DFT results

Crystal	Case	Functional	Remark	Attacked-Zn Bader charge [e]	Bader charge on the leaving O atom [e]	q_Bader(O of the molecule) [e]	Bader charge on the transferred H atom [e]
a-Zn2SiO4	reaction Zn-O + H2O → Zn-OH + H-O of one molecule with one Zn-O bond, at one 1.96 Å bond picked as typical, with the attacked Zn bonded to 4 O, and the leaving O to 1 Si and 2 Zn at angles of 113° and 121° to the bond, in the product	r2SCAN+rVV10	a learned potential made the glass; other bonds change too	1.37	-1.46	-1.27	0.66